compound & space group & case & theory & remark & result \\
\hline
PdAs2 & C2/c & (0 0 1) face, 5.3 Å film & PET-OMat-S (machine-learned potential) & - & surface energy σ 0.96 J/m² \\
BiSbI6 & R3 & isolated sheet, 3 layers & PBE+D3(BJ) & - & mean NN distance 3.042 Å; separation of the outermost nuclei along the surface normal 17.34 Å; avg. interlayer spacing 6.870 Å \\
BiSb3Se4Te2 & Pm & sheet, 2 layers & PBE+D3(BJ) & - & valence band maximum below the vacuum level 5.20 eV \\
B4N3P & R-3m & sheet, 5 layers & HSE06@PBE & - & theoretical energy gap 3.74 eV \\
TaWTe4 & Cm & - & DFT (r2SCAN) & doubtful: it includes the strain energy of another functional's geometry & formation energy per atom -0.19 eV atom⁻¹ \\
BaSi & Cmcm & (0 0 1) face, 8.2 Å film & DFT (PBE) & - & electron work function 2.44 eV \\
ordered Sn0.5Ge0.5O2 & Cmmm & (0 1 0) face, 10.0 Å film & hybrid DFT (HSE06) & - & theoretical energy gap 2.20 eV \\
HfTiSi & Cmcm & (001) surface, 10.7 Å film & DFT (LDA) & - & electron work function 4.09 eV \\